Computed values

transition-state theory on HSE06-D3(BJ)//r2SCAN+rVV10 run on otherwise clean Si(111)-2×2 with adatoms, reaction H* + H* → H2(g) (recombinative desorption) at an adatom and the nearest rest atom (Si-H and Ge-H), 1.54 nm² cell (remark: r2SCAN+rVV10 missed its lab check on barriers) finished: log10 of the rate constant of crossing the barrier in s⁻¹ (400 °C) = -1.9, log10 of the rate constant of crossing the barrier in s⁻¹ (600 °C) = 1.7, log10 of the rate constant of crossing the barrier in s⁻¹ (800 °C) = 3.9, log10 of the rate constant of crossing the barrier in s⁻¹ (1000 °C) = 5.4
transition-state theory on rev-vdW-DF2//r2SCAN+rVV10 run on H-terminated Ge(100)-(2×1) (one H per dimer atom), etch step (*Ge)2(*GeH)GeH + H2O(g) + H2O(g) → (*Ge)(*GeH)GeH(OH) + *GeH + H2O(g) (H2O breaking the Ge-Ge back bond, with a second H2O as the proton's relay), 1.28 nm² surface cell (remark: r2SCAN+rVV10 missed its lab check on barriers) finished: log10 of the rate constant of crossing the barrier in s⁻¹ (from the adsorbed state, 25 °C) = -17.2, log10 of the rate constant of crossing the barrier in s⁻¹ (from the adsorbed state, 250 °C) = -5.6, log10 of the rate constant of crossing the barrier in s⁻¹ (from the adsorbed state, 600 °C) = 0.4
transition-state theory on HSE06-D3(BJ)//r2SCAN+rVV10 run on α-cristobalite SiO2(101) with 4.9 Q3 silanols per nm², etch step (*NH)(*O)2SiF + HF(g) + HF(g) → (*O)2SiF2···*NH2 + HF(g) (HF adding across the Si-N back bond, with a second HF as the proton's relay; NH in place of one of the site's O neighbours), 1.63 nm² surface cell (remark: r2SCAN+rVV10 missed its lab check on barriers; the products lie above the transition state) finished: log10 of the rate constant of crossing the barrier in s⁻¹ (from the adsorbed state, 25 °C) = 1.5, log10 of the rate constant of crossing the barrier in s⁻¹ (from the adsorbed state, 250 °C) = 5.9, log10 of the rate constant of crossing the barrier in s⁻¹ (from the adsorbed state, 600 °C) = 8.2
transition-state theory on RPBE//r2SCAN+rVV10 run on amorphous HfO2 with an OH coverage of 6.7 nm⁻², etch step *Hf + *OH + HF(g) → *Hf-F + H2O(g) (HF turning OH into H2O), 1.19 nm² surface cell (remark: not checked against measurements; one patch of a glass that a learned potential made; other bonds change too; the products lie above the transition state) finished: log10 of the rate constant of crossing the barrier in s⁻¹ (from an intermediate, 25 °C) = 10.0, log10 of the rate constant of crossing the barrier in s⁻¹ (from an intermediate, 250 °C) = 11.3, log10 of the rate constant of crossing the barrier in s⁻¹ (from an intermediate, 600 °C) = 12.1
transition-state theory on r2SCAN+rVV10 run on Si(111) whose top-layer Si atoms each carry one H, etch step (*Si)SiH2(OH) + HF(g) + H2O(g) → *SiH + H2O(g) + SiH2F(OH)(g) (HF breaking the last Si-Si back bond, with H2O as the proton's relay), 1.15 nm² surface cell (remark: this method missed its lab check on barriers) finished: log10 of the rate constant of crossing the barrier in s⁻¹ (from the adsorbed state, 25 °C) = -10.0, log10 of the rate constant of crossing the barrier in s⁻¹ (from the adsorbed state, 250 °C) = -1.1, log10 of the rate constant of crossing the barrier in s⁻¹ (from the adsorbed state, 600 °C) = 3.5
transition-state theory on r2SCAN+rVV10 run on Si(001)-(2×1):H with one Sb atom in the nearest like top-layer position not directly bonded to the reaction site, which is itself not part of the H coverage, reaction SiHCl3(g) → SiHCl2* + Cl* (dissociative adsorption) at the two atoms of one dimer (bare Si and bare Si), no hydrogen adsorbed on antimony, 2.36 nm^2 supercell (remark: this method missed its lab check on barriers) finished: log10 of the rate constant of crossing the barrier in s⁻¹ (from the adsorbed state, 800 °C) = 11.0, log10 of the rate constant of crossing the barrier in s⁻¹ (from the adsorbed state, 1000 °C) = 11.1
transition-state theory on r2SCAN+rVV10 run on AlN (10-10) facet with one Al–NH2 bond per top Al and one N–H bond per top N, reaction NH2* + H2S → SH* + NH3 (surface group's replacement), 0.93 nm² supercell (remark: not checked against measurements) finished: log10 of the rate constant of crossing the barrier in s⁻¹ (from an intermediate, 300 °C) = 2.2, log10 of the rate constant of crossing the barrier in s⁻¹ (from an intermediate, 400 °C) = 3.7
transition-state theory on HSE06-D3(BJ)//r2SCAN+rVV10 run on NH2/NH-terminated β-Si3N4(0001) (6.0 NH2/nm², 6.0 NH/nm²), etch step (*N)2(*NH)SiCl + HF(g) + H2O(g) → (*N)2(*NH)SiF + HCl(g) + H2O(g) (HF replacing Cl, with H2O as the proton's relay), 1.50 nm² surface cell (remark: r2SCAN+rVV10 missed its lab check on barriers) finished: log10 of the rate constant of crossing the barrier in s⁻¹ (from the adsorbed state, 25 °C) = -16.1, log10 of the rate constant of crossing the barrier in s⁻¹ (from the adsorbed state, 250 °C) = -3.6, log10 of the rate constant of crossing the barrier in s⁻¹ (from the adsorbed state, 600 °C) = 3.1
transition-state theory on HSE06-D3(BJ)//r2SCAN+rVV10 run on hydroxylated MgO(111) with 13.1 bridging OH groups nm⁻², reaction O-H* + Hf(NMe2)4 → O-Hf(NMe2)3* + HNMe2 (first ligand exchange), 0.91 nm² surface cell (remark: r2SCAN+rVV10 missed its lab check on barriers; crowded by its periodic images) finished: log10 of the rate constant of crossing the barrier in s⁻¹ (from the adsorbed state, 100 °C) = 8.9, log10 of the rate constant of crossing the barrier in s⁻¹ (from the adsorbed state, 200 °C) = 9.6, log10 of the rate constant of crossing the barrier in s⁻¹ (from the adsorbed state, 300 °C) = 10.0, log10 of the rate constant of crossing the barrier in s⁻¹ (from the adsorbed state, 400 °C) = 10.3
transition-state theory on r2SCAN+rVV10 run on Mo(110) surface, no adsorbates or surface termination groups, reaction NMe2* + H* → HNMe2 (ligand's removal by adsorbed hydrogen; following HNMe2 → NMe2* + H*), 1.12 nm² surface cell (remark: not checked against measurements; the products lie above the transition state) finished: log10 of the rate constant of crossing the barrier in s⁻¹ (100 °C) = -9.9, log10 of the rate constant of crossing the barrier in s⁻¹ (200 °C) = -5.0, log10 of the rate constant of crossing the barrier in s⁻¹ (300 °C) = -1.7, log10 of the rate constant of crossing the barrier in s⁻¹ (400 °C) = 0.5
transition-state theory on RPBE//r2SCAN+rVV10 run on clean Si(001)-2×1 at an in-plane strain of −1.5%, reaction Bi (second layer) + Si (top layer) → Bi (top layer) + Si (second layer) (direct exchange between the top two layers; the two bonded atoms swap places directly, with no adatom or vacancy to help), 2.29 nm² surface cell (remark: not checked against measurements) finished: log10 of the rate constant of crossing the barrier in s⁻¹ (from an intermediate, 400 °C) = 10.2, log10 of the rate constant of crossing the barrier in s⁻¹ (from an intermediate, 600 °C) = 10.9, log10 of the rate constant of crossing the barrier in s⁻¹ (from an intermediate, 800 °C) = 11.4, log10 of the rate constant of crossing the barrier in s⁻¹ (from an intermediate, 1000 °C) = 11.7
transition-state theory on ωB97M-V//r2SCAN+rVV10 run on hydroxylated (0001) surface of α-Al2O3 with a bridging OH density of 15.3 nm⁻², reaction O-SiMe3* + NH3 → O-H* + SiMe3(NH2) (inhibitor's displacement; following O-H* + SiMe3(NMe2) → O-SiMe3* + HNMe2; the grafted Si is bonded to one O of the surface), 1.37 nm² surface cell (remark: not checked against measurements) finished: log10 of the rate constant of crossing the barrier in s⁻¹ (from the adsorbed state, 300 °C) = -9.3, log10 of the rate constant of crossing the barrier in s⁻¹ (from the adsorbed state, 400 °C) = -6.2
transition-state theory on r2SCAN+rVV10 run on hydroxylated wurtzite ZnO(0001) with 5.6 bridging OH/nm², reaction OH* + aniline → NHPh* + H2O (surface group's replacement), 1.08 nm² surface cell (remark: not checked against measurements; a more strongly bound state lies off this path; the polar slab has an unscreened field; the product isn't quite the equation's; the products lie above the transition state) finished: log10 of the rate constant of crossing the barrier in s⁻¹ (from the adsorbed state, 100 °C) = 10.2, log10 of the rate constant of crossing the barrier in s⁻¹ (from the adsorbed state, 200 °C) = 10.6, log10 of the rate constant of crossing the barrier in s⁻¹ (from the adsorbed state, 300 °C) = 10.9, log10 of the rate constant of crossing the barrier in s⁻¹ (from the adsorbed state, 400 °C) = 11.1
transition-state theory on RPBE//r2SCAN+rVV10 run on otherwise clean Ge0.875Sn0.125(001)(2×1) of an unrelaxed epilayer lattice-locked to germanium, −1.9% biaxial strain, reaction Cl* + H* → HCl(g) (recombinative desorption) at the two atoms of one dimer (Ge-Cl and Ge-H), 2.56 nm² surface cell (remark: r2SCAN+rVV10 missed its lab check on barriers; one random arrangement of the alloy; the products lie above the transition state) finished: log10 of the rate constant of crossing the barrier in s⁻¹ (300 °C) = 1.2, log10 of the rate constant of crossing the barrier in s⁻¹ (400 °C) = 3.0, log10 of the rate constant of crossing the barrier in s⁻¹ (500 °C) = 4.3
transition-state theory on HSE06-D3(BJ)//r2SCAN+rVV10 run on H-terminated Si0.75Ge0.25(001)-(2×1), pseudomorphically strained to Si (−1.0%), reaction H* + H* → H2(g) (recombinative desorption) at neighbouring atoms of two dimers in one row (Si-H and Ge-H), 2.36 nm² surface cell (remark: r2SCAN+rVV10 missed its lab check on barriers; one random arrangement of the alloy) finished: log10 of the rate constant of crossing the barrier in s⁻¹ (400 °C) = -0.7, log10 of the rate constant of crossing the barrier in s⁻¹ (600 °C) = 2.8, log10 of the rate constant of crossing the barrier in s⁻¹ (800 °C) = 5.0, log10 of the rate constant of crossing the barrier in s⁻¹ (1000 °C) = 6.5
transition-state theory on ωB97M-V//r2SCAN+rVV10 run on otherwise pristine GaAs(001)-(2×4)β2, reaction CH3* + H* → CH4(g) (recombinative desorption) at a threefold atom at the trench's edge and the dimer atom that it bears (Ga-CH3 and As-H), 2.55 nm² surface cell (remark: r2SCAN+rVV10 missed its lab check on barriers; a higher saddle may lie on the way; the surface rearranged as it relaxed) finished: log10 of the rate constant of crossing the barrier in s⁻¹ (400 °C) = -1.9, log10 of the rate constant of crossing the barrier in s⁻¹ (550 °C) = 0.9, log10 of the rate constant of crossing the barrier in s⁻¹ (700 °C) = 2.8